We ran HSE on Ti<sub>Cr</sub> in Zr<sub>2</sub>Cr<sub>3</sub>Si [P6<sub>3</sub>/mmc, #194] (sublattice concentration 1/18) and found that its substitution energy E<sub>sub</sub> is -0.56 eV.